First-principles data

| Crystal | Symmetry | Case | Method | Result |
|---|---|---|---|---|
| CdGaAsS | R3m, rhombohedral | - | MACE-MPA-0 (machine-learned potential) | Voigt–Reuss–Hill shear modulus 20.99 GPa; VRH Young's modulus 55.84 GPa; elastic constant C11 89.44 GPa; elastic constant C12 40.74 GPa; elastic constant C13 32.37 GPa; elastic constant C33 102.9 GPa |
| Ba2LaNbO6 | C2/m | +1% uniaxial strain along [010] | r²SCAN | unit cell dimension a 10.52 Å; lattice constant b 6.153 Å; unit-cell parameter c 6.146 Å; density 6.154 g/cm^3; average nearest-neighbor distance 2.180 Å; shortest center-to-vertex distance in the Nb coordination polyhedron 2.002 Å |